H-terminated Si(100)-(2×1) with one H per dimer atom, reaction Si-H* + Hf(NEtMe)4 → Si-Hf(NEtMe)3* + HNEtMe (ligand exchange on a hydrogen-ended surface), 1.18 nm² cell by ωB97M-V//r2SCAN+rVV10 (remark: not checked against measurements) → reactant adsorption energy (negative if bound) -0.99 eV, reaction energy ΔE, separated reactants → separated products -0.06 eV, overall reaction energy at the best site found, separated reactants to separated products -0.36 eV, energy of reaction from isolated reactants to adsorbed products, before any product desorbs -0.53 eV, desorption energy E_des (gaseous product) 0.47 eV